Within r²SCAN, ZnO:Re (P63mc, [Re] = 1.2×10²¹ cm⁻³, 2.78% of Zn sites) (periodic array of neutral dopants, at the undoped r2SCAN lattice, site symmetry 1) (remark: not checked against measurements; another form is close in energy, and other methods may prefer it) is found to have a mean linear lattice strain if the cell were freed of 0.225 %, a lattice strain along c if the cell were freed of 0.232 %, a lattice strain perpendicular to c if the cell were freed of 0.222 %, a linear lattice strain per dopant density of 1.92 Å³ and a theoretical change in the band gap from the dopants' lattice strain alone of -0.010 eV. AlAs (F-43m) with Ge on 1.56% of the Al sites (3.4×10²⁰ cm⁻³) (periodic array of neutral dopants, at the undoped r2SCAN lattice) was studied in r²SCAN (remark: not checked against measurements), where its mean linear lattice strain if the cell were freed equals 0.054 %, its linear lattice strain per dopant density equals 1.58 Å³ and its theoretical change in the band gap from the dopants' lattice strain alone equals 0.002 eV. HfS2 (P-3m1) with 2.08% Cl substitution for S (6.2×10²⁰ cm⁻³) (bulk layered solid, periodic dopant array in the neutral charge state, lattice constrained to that of the undoped solid (r2SCAN+rVV10)) was studied in r2SCAN+rVV10 (remark: not checked against measurements), where its mean linear lattice strain if the cell were freed equals -0.024 %, its lattice strain along c if the cell were freed equals 0.168 %, its lattice strain perpendicular to c if the cell were freed equals -0.120 %, its linear lattice strain per dopant density equals -0.39 Å³ and its theoretical change in the band gap from the dopants' lattice strain alone equals -0.001 eV. InGaZnO4 (R3m) with I on 6.25% of the O sites (3.1×10²¹ cm⁻³) (crystal with Ga and Zn in separate layers, periodic array of neutral dopants, site beside 1 Ga and 3 Zn, at the undoped r2SCAN lattice) was studied in r²SCAN (remark: not checked against measurements; the structure may be peculiar to so small a cell), where its mean linear lattice strain if the cell were freed equals 2.619 %, its lattice strain along c if the cell were freed equals 4.860 %, its lattice strain perpendicular to c if the cell were freed equals 1.498 %, its linear lattice strain per dopant density equals 8.54 Å³ and its theoretical change in the band gap from the dopants' lattice strain alone equals -0.360 eV. Br-substituted cubic ZnS (F-43m) ([Br] = 1.6×10²¹ cm⁻³, 6.25% of S sites) (neutral dopants arranged periodically, cell fixed to the undoped r2SCAN cell) was studied in r²SCAN (remark: not checked against measurements; rough, as the carriers share unlike valleys), where its mean linear lattice strain if the cell were freed equals 0.886 %, its linear lattice strain per dopant density equals 5.55 Å³ and its theoretical change in the band gap from the dopants' lattice strain alone equals -0.123 eV.